First-principles data

crystal  symmetry  case  theory  remark  result
Ga7Pt2Sc  Fmmm, orthorhombic  Sn_Ga (12-fold site), substitution level 1/21  r2SCAN+rVV10  -  density of states within about 0.4 eV of the Fermi energy 0.254 states/eV per atom
AuTi6As2  P-62m, hexagonal  -  HSE06  doubtful: it includes the strain energy of another functional's geometry  formation energy from the elements -0.7 eV per atom